Task: estimate the r2SCAN on HSE06 geometries result for Y on Hf's site next to interstitial H in monoclinic HfO2 [P21/c] (charge +1, spin 1/2, about C1 symmetry, nucleus: O with 3 Hf at 2.06 to 2.16 Å, 2.64 Å from the atom with the most spin).
Answer: oxygen-17 quadrupole coupling constant (QCC) -1.72 MHz and N↑ − N↓ in the atom's Voronoi cell 0.110 electrons